Computed values

- PtAgBi2 [P-3m1]: v2-sregTM density of states within about 0.2 eV of the Fermi level 0.354 states/eV per atom, mean Fermi velocity 7.675 10⁵ m/s
- Sc2Pd2Ga [Immm], (100) surface, 8.5 Å film: BEEF-vdW density of states within about 0.2 eV of the Fermi level 0.796 states/eV per atom
- MgSc2Au4In, (11-20)-oriented film, about 12 Å thick ({110} on the underlying cubic axes), with Sn for the outermost In: HSE density of states within about 0.2 eV of the Fermi level 0.398 states/eV per atom
- Mg4GaSn, (101)-oriented film, about 11 Å thick ({111} on the underlying cubic axes), with Al for the outermost Mg: MS1 (remark: doubtful) density of states within about 0.2 eV of the Fermi level 0.351 states/eV per atom